Computed values

Task: estimate the hybrid DFT (HSE06) result for Ta on Ti's site in tetragonal PbTiO3 (P4mm) (remark: a further charge may be stable; this method missed its lab check).
Answer: max. stable charge state q 1 e and lowest stable charge state 0.00 e

Q: What does hybrid DFT (HSE06) give for interstitial Ru in 2H-MoSe2 (P63/mmc) (remark: a lower state may be missing; this method missed its lab check)?
A: The max. stable charge state q is 2 e.

Task: estimate the DD-RSH-CAM result for Zr_Ge in diamond-cubic germanium (remark: a charge may not be stable; a further charge may be stable; this method missed its lab check).
Answer: max. stable charge state q 0.00 e and lowest stable charge state -1 e

Task: estimate the r2SCAN with HSE06 band edges result for W_i in anatase (titanium dioxide) (remark: a lower state may be missing; a further charge may be stable).
Answer: max. stable charge state q 6 e and lowest stable charge state 2 e

Q: What does DD-RSH-CAM give for Cl on S's site in zinc-blende CdS (F-43m) (remark: this method missed its lab check)?
A: The max. stable charge state q is 1 e and the lowest stable charge state is 0.00 e.

Q: What does DD-RSH-CAM give for B_Si in C40 molybdenum disilicide (remark: this method missed its lab check)?
A: The max. stable charge state q is 0.00 e and the lowest stable charge state is -1 e.

Q: What does hybrid DFT (HSE06) give for Sb_Mo in molybdenite (molybdenum disulfide) (#194) (remark: this method missed its lab check)?
A: The max. stable charge state q is 0.00 e and the lowest stable charge state is -1 e.

Q: What does hybrid DFT (HSE06) give for Hf_Ga in wurtzite gallium nitride (#186) (remark: a further charge may be stable; this method missed its lab check)?
A: The max. stable charge state q is 1 e and the lowest stable charge state is 0.00 e.

Task: estimate the hybrid DFT (HSE06) result for interstitial Si in AlSb (F-43m) (remark: a lower state may be missing; a further charge may be stable; this method missed its lab check).
Answer: max. stable charge state q 2 e and lowest stable charge state -2 e

Q: What does DD-RSH-CAM give for Si_P in AsIn4P3 (#215) (alloy with ordered site occupancies) (remark: this method missed its lab check)?
A: The max. stable charge state q is 0.00 e and the lowest stable charge state is -1 e.

Q: What does DD-RSH-CAM give for Ge_B in hexagonal boron nitride (remark: this method missed its lab check)?
A: The max. stable charge state q is 1 e and the lowest stable charge state is -1 e.

Q: What does DD-RSH-CAM give for Cu_i in YAG garnet (remark: a lower state may be missing; the carriers may be the host's own; a charge may not be stable; a further charge may be stable; this method missed its lab check)?
A: The max. stable charge state q is 3 e.